DFT results

PBE+D3(BJ) run on MnBiInTe4 (manganese bismuth indium telluride) (R3m, no. 160), two-dimensional structure, 2 layers thick finished: total magnetic moment per atom = 0.69 μB/atom
GGA-PBEsol run on NbLi (Pm-3m) finished: density of electronic states g(E) within roughly 0.4 eV on either side of the Fermi level = 0.647 states/eV per atom
r²SCAN run on TaNbO5 (tantalum niobium oxide) (Pm, no. 6), Ta_i⁰ center, 28-atom cell, chemical potentials of the pure elements (remark: doubtful: it includes the strain energy of another functional's geometry) finished: formation enthalpy = 1.10 eV
PET-OMat-S (machine-learned potential) run on (001) fcc Co surface, d_slab = 7.0 Å finished: surface energy γ = 2.61 J m-2 [expt.: Co (Fm-3m): mean surface energy = 2.282 J/m² (high temperature, near melting point)]